LaRh2Li4 in I4/mmm by GGA-PBEsol → electronic density of states near the Fermi level (within about 0.2 eV) 0.823 states/eV per atom
TaRu3 in No. 221 by r²SCAN → electronic density of states near the Fermi level (within about 0.2 eV) 1.049 states/eV per atom, Fermi velocity averaged over the Fermi surface 5.102 10⁵ m/s, free-carrier plasma energy averaged over all directions 7.973 eV, ρ0λ averaged over transport directions 4.970 10⁻¹⁶ Ω m²
NbSi2C3 in I-4m2 by HSE → electronic density of states near the Fermi level (within about 0.2 eV) 0.332 states/eV per atom
TiVS4 in No. 10 by AM05+SOC → electronic density of states near the Fermi level (within about 0.2 eV) 0.587 states/eV per atom, maximum spin magnetic moment on a single atom 0.769 Bohr magnetons, maximum magnitude of the site-projected orbital moment 0.016 Bohr magnetons
Ti2Pd3 in C2/m by HSE (remark: doubtful: it relaxed to a cell whose proportions differ from the given one's by over 8%) → electronic density of states near the Fermi level (within about 0.2 eV) 0.453 states/eV per atom
Hf3Ga in No. 223 by r²SCAN → electronic density of states near the Fermi level (within about 0.2 eV) 0.804 states/eV per atom, shear modulus (VRH average) 69.01 GPa, Young's modulus (Voigt–Reuss–Hill average) 173.2 GPa, elastic constant C11 237.5 GPa, elastic constant C12 58.06 GPa, elastic constant C44 57.85 GPa
FeB-type HfSi, +2.25% shear strain between [010] and [100] by GGA-PBEsol → electronic density of states near the Fermi level (within about 0.2 eV) 0.223 states/eV per atom, E_strained − E_unstrained 4.141 meV/atom, σ_shear 3.537 GPa
ordered TaGe0.5Si1.5 in No. 8, on the lattice of W2GeSi3 by HSE → electronic density of states near the Fermi level (within about 0.2 eV) 0.220 states/eV per atom
LaPdAg2 in No. 160 by r2SCAN+D3(BJ)-ATM → electronic density of states near the Fermi level (within about 0.2 eV) 0.462 states/eV per atom, Fermi velocity averaged over the Fermi surface 5.423 10⁵ m/s
HfNb2VC4 in P4/mmm by HSE → electronic density of states near the Fermi level (within about 0.2 eV) 0.366 states/eV per atom
BeCuGe2As4 in No. 121 by vdW-DF3-opt2 → electronic density of states near the Fermi level (within about 0.2 eV) 0.382 states/eV per atom
Nb4VRu in No. 123 by optPBE-vdW → electronic density of states near the Fermi level (within about 0.2 eV) 0.942 states/eV per atom
BaAgCuZn in No. 160 by PBEsol+SOC → electronic density of states near the Fermi level (within about 0.2 eV) 0.544 states/eV per atom
CdTi5 in P-6m2, at 10 GPa by LAK → electronic density of states near the Fermi level (within about 0.2 eV) 0.671 states/eV per atom
LiNi2Sb in No. 225 by MS2 → electronic density of states near the Fermi level (within about 0.2 eV) 0.556 states/eV per atom, Fermi velocity averaged over the Fermi surface 5.637 10⁵ m/s
NbSi2 in Cmcm by MS0 → electronic density of states near the Fermi level (within about 0.2 eV) 0.379 states/eV per atom
half-Heusler LuPtBi by LDA → electronic density of states near the Fermi level (within about 0.2 eV) 0.051 states/eV per atom
BaLa in No. 65 by r²SCAN → electronic density of states near the Fermi level (within about 0.2 eV) 1.891 states/eV per atom, Fermi velocity averaged over the Fermi surface 2.410 10⁵ m/s, free-carrier plasma energy averaged over all directions 3.320 eV, ρ0λ averaged over transport directions 18.20 10⁻¹⁶ Ω m²
NaO3 in No. 4, at 20 GPa by HISS (remark: doubtful: the cell's symmetry or starting geometry may have kept it from a lower structure) → electronic density of states near the Fermi level (within about 0.2 eV) 0.235 states/eV per atom
LaSiGe in No. 191 by HSE → electronic density of states near the Fermi level (within about 0.2 eV) 0.543 states/eV per atom
MoAl in No. 51, on the lattice of MoPt by revTPSS → electronic density of states near the Fermi level (within about 0.2 eV) 0.566 states/eV per atom, Fermi velocity averaged over the Fermi surface 5.402 10⁵ m/s
AgYSn2 in No. 123, on the lattice of MgYSn2 by HSE → electronic density of states near the Fermi level (within about 0.2 eV) 0.353 states/eV per atom
Al5N2P2As in R3m, -2% uniaxial strain along [1-100] by r2SCAN+rVV10 → electronic density of states near the Fermi level (within about 0.2 eV) 0.035 states/eV per atom, E_strained − E_unstrained 2.767 meV/atom, longitudinal stress in uniaxial tension (+) or compression (−) -2.731 GPa
TiPtHg in No. 129, +2.4% shear strain between [100] and [001] by GGA-PBEsol → electronic density of states near the Fermi level (within about 0.2 eV) 0.915 states/eV per atom, E_strained − E_unstrained 1.449 meV/atom, σ_shear 1.132 GPa
Sc3CoPt2 in P4/mmm by HSE → electronic density of states near the Fermi level (within about 0.2 eV) 0.352 states/eV per atom, spin polarisation near the Fermi level 26.86 %, maximum spin magnetic moment on a single atom 1.732 Bohr magnetons
CrB3 in R-3m, on the lattice of WB3 by GGA-PBEsol (remark: doubtful: the average over energy may be far from the value at the Fermi level itself, and can even change the other way) → electronic density of states near the Fermi level (within about 0.2 eV) 0.421 states/eV per atom
AgCuIn4 in No. 123 by WC → electronic density of states near the Fermi level (within about 0.2 eV) 0.356 states/eV per atom
TaVGa in No. 74 by r2SCAN+SOC → electronic density of states near the Fermi level (within about 0.2 eV) 0.674 states/eV per atom
HfRuN2 in No. 51 by r2SCAN+SOC → electronic density of states near the Fermi level (within about 0.2 eV) 0.423 states/eV per atom
LaZnGa2Al4 in No. 123 by GGA-PBEsol → electronic density of states near the Fermi level (within about 0.2 eV) 0.354 states/eV per atom
eta-AuSn4 in No. 68, +3% uniaxial strain along [100], other dimensions held by LDA → electronic density of states near the Fermi level (within about 0.2 eV) 0.496 states/eV per atom
HfAu2 in No. 139, on the lattice of TiAu2 by r²SCAN → electronic density of states near the Fermi level (within about 0.2 eV) 0.420 states/eV per atom, Fermi velocity averaged over the Fermi surface 3.161 10⁵ m/s